DFT results

According to r²SCAN, orthorhombic Au2Zn2Al in Pmmn has a B0 of 107 GPa. According to r²SCAN, monoclinic Ca2Ni2In in C2/c has a B0 of 61 GPa. According to r²SCAN, AlB2-type TbB2 has a B0 of 168 GPa. At the r2SCAN+rVV10 level, rhombohedral BaSrAsI in R3m shows a B0 of 29 GPa. At the r²SCAN level, BaIrO3 in R-3m shows a B0 of 120 GPa. At the r2SCAN+rVV10 level, C10H22Cl2N2O4 in P-1 shows a B0 of 13 GPa. At the r2SCAN+rVV10 level, monoclinic NiMnSe4 in P2/m shows a B0 of 47 GPa. At the r²SCAN level, AuCu3-type YPt3 shows a B0 of 186 GPa. According to r²SCAN, tetragonal LaCuAsO in P4/nmm has a B0 of 84 GPa. At the r²SCAN level, tetragonal W2Ru5SiB2 in P4/mbm shows a B0 of 332 GPa. According to r²SCAN, monoclinic BaCF in C2/m has a B0 of 48 GPa. According to r²SCAN, orthorhombic PdAgGa4 in Fddd has a B0 of 70 GPa.